tetragonal Nb1 O1 Ti1 Zr2 in P4/mmm was studied in r2SCAN meta-GGA, where its log moment slope with log volume equals 4.85 and its hydrostatic bulk modulus equals 152 GPa.

Within r2SCAN meta-GGA, trigonal Ga2 Ni4 V3 in P-3m1 is found to have a log moment slope with log volume of 1.74 and a hydrostatic bulk modulus of 196 GPa.

Within r2SCAN meta-GGA, SrAg2BiF8 in P-1 is found to have a log moment slope with log volume of 0.39 and a hydrostatic bulk modulus of 58.3 GPa.

Within r2SCAN meta-GGA, Nb2CoAl3 in P63/mmc is found to have a log moment slope with log volume of 3.41 and a hydrostatic bulk modulus of 163 GPa.

orthorhombic Mn1 Zr3 in Cmcm was studied in r2SCAN meta-GGA, where its log moment slope with log volume equals 1.12 and its hydrostatic bulk modulus equals 88.0 GPa.

cubic Al1 Cr4 Se8 in F-43m was studied in r2SCAN meta-GGA, where its log moment slope with log volume equals 0.55 and its hydrostatic bulk modulus equals 57.6 GPa.

η-Zr4Pd2O was studied in r2SCAN meta-GGA, where its log moment slope with log volume equals 5.17 and its hydrostatic bulk modulus equals 156 GPa.

tetragonal Fe1 Rh9 Ta2 in P4/mmm was studied in r2SCAN meta-GGA, where its log moment slope with log volume equals 0.79 and its hydrostatic bulk modulus equals 268 GPa.